{"formula": "Si-doped 2H-MoSe2 (P63/mmc) with 2.08% of Se sites substituted (6.7×10²⁰ cm⁻³)", "case": "bulk layered host at its undoped r2SCAN+rVV10 lattice constants, regularly spaced neutral dopants, without spin-orbit effects", "xc": "TASK on r²SCAN+rVV10 geometries", "remark": "not checked against measurements", "doped-to-pristine valence band velocity ratio with band folding removed, at the level reached by one hole per dopant": 0.81, "fraction of spectral weight preserved in the unfolded valence band at the energy that one hole per impurity atom would reach [%]": 77, "share of the band on Si in the valence band at the level that one hole per dopant would reach [%]": 1.0, "fraction of undoped valence-band states on the atom that the dopant replaces, at E_F for one hole per dopant [%]": 0.5}
{"formula": "InP (space group F-43m) doped with 6.1×10²⁰ cm⁻³ Al occupying 3.12% of the In sublattice", "case": "ordered neutral dopants, r2SCAN+rVV10 lattice parameters of the pristine host, spin-orbit coupling neglected", "xc": "TASK on r²SCAN geometries", "remark": "not checked against measurements", "conduction electron group velocity as a fraction of the undoped band's at the filling level for one electron per dopant atom, corrected for folding by the dopant superlattice": 0.98, "unfolded conduction band (CB) weight at the Fermi level for an electron density equal to the dopant density [%]": 98, "Al-projected weight of the conduction band at the E_F expected for one electron per dopant [%]": 0.7, "projection of the pristine host conduction band onto the atom the dopant replaces, at the Fermi energy assuming one electron per dopant [%]": 1.7}
{"formula": "InSb (space group F-43m) doped with 4.5×10²⁰ cm⁻³ Cd occupying 3.12% of the In sublattice", "case": "ordered neutral dopants, r2SCAN+rVV10 lattice parameters of the pristine host, spin-orbit coupling neglected", "xc": "TASK on r²SCAN geometries", "remark": "not checked against measurements", "v_doped/v_undoped (band velocity at the Fermi surface, supercell folding corrected)": 0.99, "unfolded spectral weight at the Fermi level [%]": 96, "projection of the band onto Cd atoms at the Fermi surface [%]": 1.5, "host band weight on the substitution site before doping (at the Fermi surface) [%]": 0.6}
{"formula": "bulk GaP (F-43m) in which Si substitutes for 6.25% of the Ga (N_Si = 1.5×10²¹ cm⁻³)", "case": "neutral dopants in a periodic supercell, undoped r2SCAN lattice parameters, without SOC", "xc": "HSE06 on r²SCAN geometries", "remark": "not checked against measurements", "v_doped/v_undoped (band velocity at the Fermi surface, supercell folding corrected)": 1, "unfolded spectral weight at the Fermi level [%]": 89, "projection of the band onto Si atoms at the Fermi surface [%]": 6.8, "host band weight on the substitution site before doping (at the Fermi surface) [%]": 3.8}
{"formula": "AlAs (F-43m) with C on 6.25% of the As sites (1.4×10²¹ cm⁻³)", "case": "periodic array of neutral dopants, at the undoped r2SCAN lattice, no spin-orbit coupling", "xc": "TASK on r²SCAN geometries", "remark": "not checked against measurements", "v_doped/v_undoped (band velocity at the Fermi surface, supercell folding corrected)": 1, "unfolded spectral weight at the Fermi level [%]": 89, "projection of the band onto C atoms at the Fermi surface [%]": 1.5, "host band weight on the substitution site before doping (at the Fermi surface) [%]": 5.2}
{"formula": "AlAs (space group F-43m) doped with 3.4×10²⁰ cm⁻³ C occupying 1.56% of the Al sublattice", "case": "neutral dopants in a periodic supercell, undoped r2SCAN lattice parameters, without SOC", "xc": "LAK on r²SCAN geometries", "remark": "not checked against measurements", "conduction electron group velocity as a fraction of the undoped band's at the filling level for one electron per dopant atom, corrected for folding by the dopant superlattice": 0.82, "unfolded conduction band (CB) weight at the Fermi level for an electron density equal to the dopant density [%]": 76, "C-projected weight of the conduction band at the E_F expected for one electron per dopant [%]": 9.2, "projection of the pristine host conduction band onto the atom the dopant replaces, at the Fermi energy assuming one electron per dopant [%]": 0.9}
{"formula": "4H-SiC (P63mc) doped with 7.6×10²⁰ cm⁻³ Pb (1.56% of the Si sublattice)", "case": "ordered array of neutral impurities on hexagonal (h) sites, 4 nearest-neighbor C, pure host's r2SCAN lattice, local symmetry 3m, spin-orbit coupling neglected", "xc": "TASK on r²SCAN geometries", "remark": "not checked against measurements; another form is close in energy, and other methods may prefer it", "conduction electron group velocity as a fraction of the undoped band's at the filling level for one electron per dopant atom, corrected for folding by the dopant superlattice": 0.99, "unfolded conduction band (CB) weight at the Fermi level for an electron density equal to the dopant density [%]": 92, "Pb-projected weight of the conduction band at the E_F expected for one electron per dopant [%]": 1.1, "projection of the pristine host conduction band onto the atom the dopant replaces, at the Fermi energy assuming one electron per dopant [%]": 1.1}
{"formula": "2H-WSe2 (P63/mmc) with Sb on 1% of the Se sites (3.2×10²⁰ cm⁻³)", "case": "bulk layered crystal, periodic array of neutral dopants, at the undoped r2SCAN+rVV10 lattice, no spin-orbit coupling", "xc": "r²SCAN on r²SCAN+rVV10 geometries", "remark": "not checked against measurements", "v_doped/v_undoped (band velocity at the Fermi surface, supercell folding corrected)": 0.93, "unfolded spectral weight at the Fermi level [%]": 88, "projection of the band onto Sb atoms at the Fermi surface [%]": 3.6, "host band weight on the substitution site before doping (at the Fermi surface) [%]": 0.3}
{"formula": "GaN:Al (P63mc, [Al] = 2.7×10²¹ cm⁻³, 6.25% of Ga sites)", "case": "neutral dopants in a periodic supercell, undoped r2SCAN lattice parameters, without SOC", "xc": "TASK on r²SCAN geometries", "remark": "not checked against measurements", "conduction electron group velocity as a fraction of the undoped band's at the filling level for one electron per dopant atom, corrected for folding by the dopant superlattice": 0.99, "unfolded conduction band (CB) weight at the Fermi level for an electron density equal to the dopant density [%]": 99, "Al-projected weight of the conduction band at the E_F expected for one electron per dopant [%]": 0.6, "projection of the pristine host conduction band onto the atom the dopant replaces, at the Fermi energy assuming one electron per dopant [%]": 2.3}
{"formula": "4H-SiC (P63mc) doped with 7.6×10²⁰ cm⁻³ Se (1.56% of the Si sublattice)", "case": "neutral dopant in a periodic supercell, quasi-cubic site with 4 C neighbors, undoped r2SCAN lattice parameters, 3m site symmetry, without SOC", "xc": "r2SCAN", "remark": "not checked against measurements; another form is close in energy, and other methods may prefer it", "conduction electron group velocity as a fraction of the undoped band's at the filling level for one electron per dopant atom, corrected for folding by the dopant superlattice": 0.83, "unfolded conduction band (CB) weight at the Fermi level for an electron density equal to the dopant density [%]": 79, "Se-projected weight of the conduction band at the E_F expected for one electron per dopant [%]": 14, "projection of the pristine host conduction band onto the atom the dopant replaces, at the Fermi energy assuming one electron per dopant [%]": 0.9}
{"formula": "ZnO:P (P63mc, [P] = 2.6×10²¹ cm⁻³, 6.25% of Zn sites)", "case": "periodic charge-neutral dopants, lattice of the undoped crystal from r2SCAN, site point group m, no spin-orbit coupling", "xc": "TASK on r²SCAN geometries", "remark": "not checked against measurements; the mass is rough, as the band is strongly mixed", "v_doped/v_undoped (band velocity at the Fermi surface, supercell folding corrected)": 0.86}
{"formula": "cubic BN (F-43m) doped with Se on 1.56% of the N sites (1.3×10²¹ cm⁻³)", "case": "neutral dopants in a periodic supercell, undoped r2SCAN lattice parameters, without SOC", "xc": "HSE06 on r²SCAN geometries", "remark": "not checked against measurements", "v_doped/v_undoped (band velocity at the Fermi surface, supercell folding corrected)": 1, "unfolded spectral weight at the Fermi level [%]": 92, "projection of the band onto Se atoms at the Fermi surface [%]": 4.0, "host band weight on the substitution site before doping (at the Fermi surface) [%]": 0.6}
{"formula": "GaSb (F-43m) with Te on 1.56% of the Sb sites (2.7×10²⁰ cm⁻³)", "case": "periodic array of neutral dopants, at the undoped r2SCAN+rVV10 lattice, no spin-orbit coupling", "xc": "r2SCAN", "remark": "not checked against measurements", "v_doped/v_undoped (band velocity at the Fermi surface, supercell folding corrected)": 0.97, "unfolded spectral weight at the Fermi level [%]": 98, "projection of the band onto Te atoms at the Fermi surface [%]": 2.7, "host band weight on the substitution site before doping (at the Fermi surface) [%]": 0.8}
{"formula": "MgZnO2 (space group 26, Pmc2₁) with an Si concentration of 6.6×10²⁰ cm⁻³ on Zn sites (3.12% of them)", "case": "ordered alloy, periodically repeated neutral dopants, lattice constants fixed at the undoped r2SCAN values, no SOC", "xc": "LAK on r²SCAN geometries", "remark": "not checked against measurements", "v_doped/v_undoped (band velocity at the Fermi surface, supercell folding corrected)": 1, "unfolded spectral weight at the Fermi level [%]": 95, "projection of the band onto Si atoms at the Fermi surface [%]": 0.5, "host band weight on the substitution site before doping (at the Fermi surface) [%]": 1.0}
{"formula": "bulk AlSb (F-43m) in which Si substitutes for 6.25% of the Sb (N_Si = 1.1×10²¹ cm⁻³)", "case": "ordered neutral dopants, r2SCAN+rVV10 lattice parameters of the pristine host, spin-orbit coupling neglected", "xc": "HSE06 on r²SCAN geometries", "remark": "not checked against measurements", "v_doped/v_undoped (band velocity at the Fermi surface, supercell folding corrected)": 1, "unfolded spectral weight at the Fermi level [%]": 97, "projection of the band onto Si atoms at the Fermi surface [%]": 4.2, "host band weight on the substitution site before doping (at the Fermi surface) [%]": 5.4}
{"formula": "InSb (F-43m) with Sc on 3.12% of the In sites (4.5×10²⁰ cm⁻³)", "case": "periodic array of neutral dopants, at the undoped r2SCAN+rVV10 lattice, no spin-orbit coupling", "xc": "TASK on r²SCAN geometries", "remark": "not checked against measurements", "conduction electron group velocity as a fraction of the undoped band's at the filling level for one electron per dopant atom, corrected for folding by the dopant superlattice": 0.91, "unfolded conduction band (CB) weight at the Fermi level for an electron density equal to the dopant density [%]": 84, "Sc-projected weight of the conduction band at the E_F expected for one electron per dopant [%]": 8.0, "projection of the pristine host conduction band onto the atom the dopant replaces, at the Fermi energy assuming one electron per dopant [%]": 1.5}
{"formula": "In2O3 (Ia-3) with Br on 1.04% of the O sites (4.8×10²⁰ cm⁻³)", "case": "periodic array of neutral dopants, at the undoped r2SCAN lattice, no spin-orbit coupling", "xc": "TASK on r²SCAN geometries", "remark": "not checked against measurements", "v_doped/v_undoped (band velocity at the Fermi surface, supercell folding corrected)": 1, "unfolded spectral weight at the Fermi level [%]": 98, "projection of the band onto Br atoms at the Fermi surface [%]": 0.5, "host band weight on the substitution site before doping (at the Fermi surface) [%]": 0.4}
{"formula": "heavily doped Si (Fd-3m) with Pb substituting for 0.781% of the host atoms (3.9×10²⁰ cm⁻³)", "case": "neutral dopants in a periodic supercell, undoped r2SCAN lattice parameters, without SOC", "xc": "r2SCAN", "remark": "not checked against measurements", "conduction electron group velocity as a fraction of the undoped band's at the filling level for one electron per dopant atom, corrected for folding by the dopant superlattice": 1, "unfolded conduction band (CB) weight at the Fermi level for an electron density equal to the dopant density [%]": 98, "Pb-projected weight of the conduction band at the E_F expected for one electron per dopant [%]": 1.2, "projection of the pristine host conduction band onto the atom the dopant replaces, at the Fermi energy assuming one electron per dopant [%]": 0.8}
{"formula": "SiGe (space group F-43m) doped with 3.7×10²⁰ cm⁻³ Pb occupying 1.56% of the Ge sublattice", "case": "ordered alloy, periodically repeated neutral dopants, lattice constants fixed at the undoped r2SCAN values, no SOC", "xc": "r2SCAN", "remark": "not checked against measurements", "conduction electron group velocity as a fraction of the undoped band's at the filling level for one electron per dopant atom, corrected for folding by the dopant superlattice": 1, "unfolded conduction band (CB) weight at the Fermi level for an electron density equal to the dopant density [%]": 98, "Pb-projected weight of the conduction band at the E_F expected for one electron per dopant [%]": 1.1, "projection of the pristine host conduction band onto the atom the dopant replaces, at the Fermi energy assuming one electron per dopant [%]": 0.8}
{"formula": "Zn2SnO4 (P4122) containing 7.7×10²⁰ cm⁻³ substitutional H on O sites (1.56% site fraction)", "case": "supercell with periodic neutral dopants, first shell 3 Zn and 1 Sn, lattice vectors of the undoped host (r2SCAN), local symmetry 1, scalar-relativistic (no SOC)", "xc": "LAK on r²SCAN geometries", "remark": "not checked against measurements", "v_doped/v_undoped (band velocity at the Fermi surface, supercell folding corrected)": 0.84, "unfolded spectral weight at the Fermi level [%]": 86, "projection of the band onto H atoms at the Fermi surface [%]": 0.6, "host band weight on the substitution site before doping (at the Fermi surface) [%]": 0.8}
{"formula": "Al-doped MgZnO2 (Pmc2₁), 12.5% Al_Zn, 2.6×10²¹ cm⁻³", "case": "ordered alloy, periodically repeated neutral dopants, lattice constants fixed at the undoped r2SCAN values, no SOC", "xc": "r2SCAN", "remark": "not checked against measurements", "v_doped/v_undoped (band velocity at the Fermi surface, supercell folding corrected)": 0.99, "unfolded spectral weight at the Fermi level [%]": 97, "projection of the band onto Al atoms at the Fermi surface [%]": 1.5, "host band weight on the substitution site before doping (at the Fermi surface) [%]": 3.9}
{"formula": "Sn-doped diamond (Fd-3m) with [Sn] = 5.5×10²¹ cm⁻³ (3.12 at.% on C sites)", "case": "neutral dopants in a periodic supercell, undoped r2SCAN lattice parameters, without SOC", "xc": "HSE06 on r²SCAN geometries", "remark": "not checked against measurements", "conduction electron group velocity as a fraction of the undoped band's at the filling level for one electron per dopant atom, corrected for folding by the dopant superlattice": 0.92, "unfolded conduction band (CB) weight at the Fermi level for an electron density equal to the dopant density [%]": 79, "Sn-projected weight of the conduction band at the E_F expected for one electron per dopant [%]": 9.0, "projection of the pristine host conduction band onto the atom the dopant replaces, at the Fermi energy assuming one electron per dopant [%]": 3.1}
{"formula": "InAlP2 (P-4m2) with Si on 3.12% of the Al sites (3.4×10²⁰ cm⁻³)", "case": "ordered alloy, periodic array of neutral dopants, at the undoped r2SCAN lattice, no spin-orbit coupling", "xc": "r2SCAN", "remark": "not checked against measurements", "v_doped/v_undoped (band velocity at the Fermi surface, supercell folding corrected)": 0.93, "unfolded spectral weight at the Fermi level [%]": 85, "projection of the band onto Si atoms at the Fermi surface [%]": 5.3, "host band weight on the substitution site before doping (at the Fermi surface) [%]": 0.6}
{"formula": "GaAs (space group F-43m) doped with 3.4×10²⁰ cm⁻³ Sb occupying 1.56% of the As sublattice", "case": "neutral dopants in a periodic supercell, undoped r2SCAN lattice parameters, without SOC", "xc": "r2SCAN", "remark": "not checked against measurements", "conduction electron group velocity as a fraction of the undoped band's at the filling level for one electron per dopant atom, corrected for folding by the dopant superlattice": 1, "unfolded conduction band (CB) weight at the Fermi level for an electron density equal to the dopant density [%]": 99, "Sb-projected weight of the conduction band at the E_F expected for one electron per dopant [%]": 0.4, "projection of the pristine host conduction band onto the atom the dopant replaces, at the Fermi energy assuming one electron per dopant [%]": 0.6}